defect complex of N_O and H near the interface of amorphous Al2O3 on amorphous InGaZnO4, 2.7 Å into the amorphous InGaZnO4 from interface 2 by HISS (remark: one site in one model; shallow levels aren't counted; the passivant doesn't stay bonded at the defect; a nearby site is lower; a lower state of another sort isn't counted; includes a wider rearrangement of the stack; a more oxidized form may be more stable; its depth differs with its charge) => energetically favored charge state with the Fermi level at the top of the valence band of amorphous InGaZnO4 6 e
Fe on Ga's site near the interface of amorphous SiO2 on amorphous InGaZnO4 (model 2), 4.1 Å into the amorphous InGaZnO4 from interface 1 by r²SCAN (remark: one site in one model; shallow levels aren't counted; includes a wider rearrangement of the stack) => energetically favored charge state with the Fermi level at the top of the valence band of amorphous InGaZnO4 2 e